Simulation summary

Compound & Symmetry & Case & Functional & Remark & Result \\
\hline
gas-phase reaction Al(OEt)3 + H2O → Al(OH)(OEt)2 + EtOH & - & - & PBE0-D3(BJ) & not checked against measurements & reaction enthalpy at 298 K -0.3 kJ/mol; reaction entropy at 298 K and 1 bar 30 J/(mol K) \\
RuO on the (0001) surface of ruthenium precovered with 15.7 silicon atoms per nm² & - & surface cell area 1.02 nm² & r2SCAN+rVV10//rev-vdW-DF2 & the same calculation in rev-vdW-DF2 missed its lab check on clean surfaces; the layer is metastable & formation energy (against Ru(s), H2O(g) and H2(g)) -0.64 eV; change in adsorption energy from the clean surface (positive if weaker) -1.95 eV \\
amorphous oxide with a metal composition of In:Ga:Zn = 2:1:3 & - & Zn atom (bonded to 4 O at 1.88 to 2.07 Å), sample 1, generated by quenching, no defect introduced & r2SCAN with semicore states & such values missed their lab check; a learned potential made the glass & quadrupole coupling C_Q of ⁶⁷Zn -24.6 MHz \\
Si(OEt)4 adsorbed on bare amorphous InGaZnO4 & - & molecular adsorption, coverage 0.86 nm⁻² & r2SCAN+rVV10 & one small patch, and a learned potential made the glass; at best metastable, as a reacted form is lower in r2SCAN+rVV10 & shortest bond from adsorbate O to surface Zn 2.04 Å; shortest bond from adsorbate O to surface Ga 1.90 Å; shortest bond from adsorbate Si to surface O 1.68 Å; largest change in Si-O bond length on adsorption 0.276 Å; largest change in C-O bond length on adsorption 0.028 Å \\
aqueous-phase [Si(C₂H₄NO₂)(OH)₃] & - & trigonal bipyramidal, singlet, ligand bound by 1 O on N and 1 carbonyl O, protonated at amide N; ligand, in any protonation state: acetohydroxamate & ωB97M-V/SMD//B3LYP-D4 with no outer waters & - & intrinsic atomic orbital charge on Si 1.88 e; intrinsic atomic orbital charge on the acetohydroxamate ligand -0.32 e; mean intrinsic atomic orbital charge per hydroxide ligand -0.52 e; intrinsic atomic orbital charge on the most positive H 0.412 e \\
diamond cubic Si & Fd-3m & Sn_Si–Ga_Si center, charge 0, spin 1/2, about C3v symmetry, nucleus: Sn with 3 Si at 2.53 Å and 1 Ga at 2.66 Å, part of the defect and with the most spin & PBEsol on HSE06 geometries & probably depends on the cell's size & net spin on the atom (in its Voronoi cell) 0.111 electrons \\
bare Mo(110) slab & - & reaction [C4H9S]* + Mo(NtBu)2(NMe2)2 → NMe2* + [C4H9S]Mo(NtBu)2(NMe2) (Mo(NtBu)2(NMe2)2 = bis(tert-butylimido)bis(dimethylamido)molybdenum) at a full inhibitor layer of butanethiol (bound by BuSH → C4H9S* + ½ H2; 5.9 per nm²), less one molecule per cell,, 1.54 nm² supercell & optB88-vdW//r2SCAN+rVV10 & not checked against measurements; an inhibitor lifts off the surface, over an unknown barrier; from a constrained structure, not a true saddle; its electronic state is in doubt & activation barrier (from the adsorbed state) 6.13 eV \\
gaseous CuH(acac) & - & name: (acetylacetonato)hydridocopper & PBE0-D3(BJ)//ωB97X-D3(BJ) & not checked against measurements; the double hybrid and the other functionals disagree & vertical electron affinity 1.33 eV; adiabatic electron affinity 1.79 eV; anion vertical detachment energy 2.41 eV \\
reaction Ti(N(CH3)2)* → Ti(CH3NCH2)* + H* on Al-terminated Al3Ti(110) & - & - & rev-vdW-DF2 & the barrier may be too low, as DFT didn't follow the whole path & C-H distance in the transition state (breaking bond) 1.60 Å; magnitude of the transition state's imaginary frequency (rigid slab) 948 cm-1; net Bader charge on the adsorbate in the transition state -0.35 e; zero-point correction to the forward barrier -0.13 eV \\
monoclinic HfO₂ & P2₁/c & Oᵢ–Hᵢ center, charge 0, spin 1/2, about C1 symmetry, nucleus: Hf with 8 O at 2.09 to 2.38 Å, 2.19 Å from the atom with the most spin & hybrid DFT (HSE06) & this charge is never the stable one & net spin on the atom (in its Voronoi cell) -0.009 electrons; net p spin on the atom (in its PAW sphere) -0.001 electrons; net d spin on the atom (in its PAW sphere) -0.008 electrons \\
5-layer stack of WSe2 in AbA CaC AbA BaB AcA stacking & - & stacking written from the bottom layer up, anion sites capitalized & rev-vdW-DF2 & not checked against measurements & calculated band gap 1.05 eV \\
tetragonal (P42/nmc) HfO2 with Al on 12.5% of the cation sites and compensating vacancies on 3.12% of the O sites, with the dopants filling adjacent cation planes in turn, normal to the polar phase's c axis & - & stress-free, Hf28Al4O62 cell & DFT (r2SCAN) & the same calculation in r2SCAN+rVV10 missed its lab check; the tetragonal cell is distorted, and is tetragonal only on average & mean static permittivity (at fixed strain) 24.1; lowest principal static permittivity (at fixed strain) 16.6; middle principal static permittivity (at fixed strain) 24.4; highest principal static permittivity (at fixed strain) 31.2 \\
the gas-phase ligand exchange TaBr5 + SiH3N(CH3)2 → Ta(N(CH3)2)Br4 + SiH3Br & - & - & ωB97X-D3(BJ) & - & Ta-Br distance (reacting bond in the first reactant) 2.46 Å; Ta-Br Mayer bond order (reacting bond in the first reactant) 1.15; Hirshfeld charge on the Ta in the first reactant 0.48 e; Si-N distance (reacting bond in the second reactant) 1.72 Å; Si-N Mayer bond order (reacting bond in the second reactant) 1.11; Hirshfeld charge on the Si in the second reactant 0.34 e \\
gaseous TaF3(NH2) & - & name: amidotrifluorotantalum & r2SCAN-D4//ωB97X-D3(BJ) & not checked against measurements & vertical ionization energy 7.83 eV; adiabatic ionization energy 6.68 eV; vertical electron affinity 0.27 eV; adiabatic electron affinity 1.21 eV; anion vertical detachment energy 1.62 eV \\
aqueous-phase reaction of HF₂⁻ with Si(SiH₃)₂(OH)-SiH₃ (Si cluster model) that breaks the Si-Si bond & - & 2 extra explicit H2O, [etchant] = 1 M, associative pathway & ωB97M-V/SMD//B3LYP-D4 & this method missed its lab check; the change with temperature is unreliable & Gibbs energy barrier at 80 °C (largest rise from the reactants or any minimum reached first) 82.4 kJ/mol; log10 of the Eyring rate per bond in s⁻¹ (80 °C, 1 mol/L of etchant) 0.7 \\
W(110) (clean surface) & - & C atom (in C4F3; bonded to F and 2 C, and to W of the surface) of reacted hexafluorobutadiene (split into 3 × F (on W) and C4F3 (on W)), adsorption density 0.88 nm⁻² & PBEsol ΔSCF on r2SCAN+rVV10 geometries & not checked against measurements; other products may be lower & core-level C 1s binding-energy shift (relative to C bonded to 2 C and F in gaseous C4F6, after adding the adsorbate-free surface's work function) -2.88 eV \\